1. hexagonal La2O3 [P-3m1, trigonal], La-site Ti (TiLa), charge +2, spin 1/2, about Cs symmetry, nucleus: La with 7 O at 2.35 to 2.83 Å, 4.98 Å from the atom with the most spin, mean of 2 alike: HSE06 (remark: the isotropic part lacks core polarization) ¹³⁹La A-tensor principal component (smallest in magnitude) 1.20 MHz, intermediate-magnitude principal value of the ¹³⁹La hyperfine tensor 1.33 MHz, largest-magnitude principal value of the ¹³⁹La hyperfine tensor 3.10 MHz